First-principles data

- Al-doped 4H-SiC (N_Al = 10^20.5 cm⁻³, T_growth = 2200 °C, anion share = 0.7): our DFT code (r²SCAN) log10 p (cm^-3) 20.50, dopant chemical potential relative to saturation -0.109 eV
- GaAs, doped with 10^20.1 cm⁻³ Be, grown at 900 °C with anion share 0.56: VASP (PBEsol with hybrid band edges) log10 p (cm^-3) 20.06, thermal ionisation energy of the acceptor 0.0202 eV, log10 of the solubility limit in cm⁻³ 20.31, dopant chemical potential relative to saturation -0.0665 eV